DFT results

| Formula | Space group | Functional | Result |
|---|---|---|---|
| Zr3Pd2PtIn3 | P-62m, no. 189 | MACE-MPA-0 (machine-learned potential) | elastic constant C44 49.22 GPa; ν_H 0.345; polycrystalline longitudinal elastic wave velocity v_l 4.155 km/s; shear sound speed (polycrystalline) 2.019 km/s; Debye temperature from elastic constants 249.4 K |
| In3Al3As2Sb4 | P3m1, no. 156 | PET-OMAD-S (machine-learned potential) | elastic constant C44 21.03 GPa; ν_H 0.290; Vickers hardness (empirical model) 3.647 GPa; polycrystalline longitudinal elastic wave velocity v_l 4.056 km/s; shear sound speed (polycrystalline) 2.207 km/s; Debye temperature from elastic constants 236.8 K |